When an ordered Mg0.75Hg0.25S(110) slab (space group P-43m) is calculated with r2SCAN, the E_surf is 0.56 J/m².